DFT results

AcCuAs2 (Imm2) was studied in r²SCAN+rVV10, where its bulk modulus K equals 81 GPa.

Zr₇PdSr₁₆O₃₂ (P2/m, monoclinic) (no spin) was studied in r²SCAN0, where its volumetric mass density equals 5.26 g/cm3.

Pb₁₅Zr₁₆O₄₈Te (P1, triclinic) was studied in DFT-HSE06, where its average volume per atom equals 14.6 Å^3/atom.

Cu3CrS4 (P-43m) was studied in DFT-r2SCAN, where its site magnetic moment (max.) equals 1.35 Bohr magnetons, its net magnetization equals 0.07 T, its magnitude of the spin polarization at the Fermi level equals 100 % and its FM stabilisation energy against the most favourable competing order equals 29 meV per magnetic atom.

Within r²SCAN+rVV10, ZnPd3F8 (Cmmm) is found to have a site magnetic moment (max.) of 1.38 Bohr magnetons and a net magnetization of 0.00 T.

Zr5N6 (C2/m) was studied in DFT-r2SCAN, where its bulk modulus K equals 221 GPa.

Within DFT-HSE06, AlCoBeO₄ (Pnma, orthorhombic) is found to have a computed min. direct gap of 4.98 eV.

The (013) face of NiWB (Pnma, orthorhombic) (no spin) was studied in DFT-PBEsol, where its electron work function equals 4.91 eV.

The (110) face of W₄Ti (I4/mmm, tetragonal) was studied in DFT-r2SCAN, where its surface energy equals 3.18 J m⁻².

VCaTlO₄ (Pnma, orthorhombic) was studied in DFT-r2SCAN, where its volumetric mass density equals 5.77 g/cm3, its E_hull (compound itself excluded from the hull) equals 18 meV atom⁻¹ and its atomisation energy per atom equals 5.43 eV atom⁻¹.

WLuC₂ (Fd3̄m, cubic) was studied in DFT-r2SCAN, where its computed band gap E_g equals 0.00 eV.

Within DFT-r2SCAN, AlTaC₂ (P6₃/mmc, hexagonal) is found to have a volumetric mass density of 9.26 g/cm3, an atomisation energy per atom of 6.75 eV atom⁻¹ and a total DOS at the Fermi energy of 0.268 per eV per atom.

CuAl3PN5 (I-42m) was studied in r²SCAN+rVV10, where its average volume per atom equals 10.0 Å^3/atom.

Within DFT-r2SCAN, Ir₄Si (Cmmm, orthorhombic) is found to have a net magnetic moment μ of 0.00 Bohr magnetons per atom.

Hf2GeTe2 (P-3c1) was studied in r²SCAN+D4, where its net magnetic moment μ equals 0.00 Bohr magnetons per atom.

Within DFT-r2SCAN, the (110) surface of SrGa2B2O7 (Cmcm) is found to have a valence band maximum below the vacuum level of 6.57 eV.